Simulation summary

BaZn2Bi2 [I4/mmm], neutral Ba vacancy, 25-atom cell by AM05 -> density of states within about 0.4 eV of the Fermi level 0.315 states/eV per atom